Calculated properties

Fe15Si [No. 221], neutral Si_Fe defect (site 1 of 4), 32-atom cell, Fe-rich
functional: PBEsol
defect formation energy: 0.07 eV

AuMg2 [No. 62], neutral Mg_Au defect, 24-atom cell, Au-rich
functional: r2SCAN
defect formation energy: 2.71 eV

AlTi3Mg2S8 [No. 166], neutral Mg_Ti defect, 28-atom cell, from the pure elements
functional: r2SCAN
defect formation energy: 0.13 eV

Ga2In2PSb3 [No. 166], neutral Ga_Sb defect (next to 6 Ga), 32-atom cell, from the pure elements
functional: MACE-MPA-0 (machine-learned potential)
defect formation energy: 0.05 eV